Calculated properties

RPBE//rev-vdW-DF2 run on conversion of surface-bound RhF6 and BH2 into surface-bound RhF5 and BH2F on Rh(111) (remark: this method puts whole depositions too far uphill) finished: reaction energy E_rxn, non-interacting separate adsorbates = -0.58 eV
PBEsol ΔSCF on r2SCAN+rVV10 geometries run on silylated SiO2 (α-cristobalite, (101) face) with 2.4 –OSi(CH₃)₃ and 2.4 residual OH per nm², C atom (bonded to 3 H and Al; one of 2 alike) of intact adsorbed AlMe2(OiPr), adsorption density 0.61 nm⁻² (remark: its lab check passed, but had no case like this; one of several forms of this termination) finished: C 1s XPS binding energy referred to the vacuum level of the surface before adsorption and calibrated to a single measured peak = 287.52 eV